DFT results

rhombohedral Mn2CrTi3P6O24 in R3, No. 146 | r2SCAN+U | elastic modulus c11 239 GPa | elastic modulus c12 105 GPa | elastic modulus c13 90.3 GPa | elastic modulus c33 202 GPa | elastic modulus c44 60.2 GPa | elastic modulus c14 -4.2 GPa